carbon-doped oxide (SiCOH) with two CH3 for every three Si (amorphous Si27C18O45H54 model), one HCl molecule, at the bottleneck of one simulation cell, centered 1.82 Å from the nearest atom of the unperturbed glass, shortest guest–host contact H···H 2.24 Å
functional: PBE0-D3(BJ) on r²SCAN+rVV10 geometries
remark: not checked against measurements; the glass is a bond-switching model; a lower path may be missing
E_TS − E_gas for permeation (TS: highest point of the easiest path through the glass, gas: free-gas reference state): 0.05 eV
diffusion barrier (highest point on the lowest-barrier path through the glass, relative to the lowest-energy site): 0.48 eV

α-quartz silicon dioxide, C in an interstitial position (C(i)), M_tot = 0 μ_B at q = +2, M_tot = 1 μ_B at q = +1
functional: HSE06
remark: the same atoms are lower as another defect; one charge is never the lowest (negative U); such values missed their lab check
E(q = +2, R_eq of q = +1) − E(q = +2, R_eq of q = +2): 3.92 eV
E(q = +1, R_eq of q = +2) − E(q = +1, R_eq of q = +1): 2.43 eV